Calculated properties

monoclinic CdSeSn5Te5 in Cm / PET-MAD-S 1.6 (machine-learned potential) (remark: doubtful: the cells may differ in a second way, such as a distortion that only some of them made, so their differences needn't come from the stated change) / energy of mixing from Sn5CdSe6 and Sn5CdTe6 in the C2/m structure: 1.628 meV/atom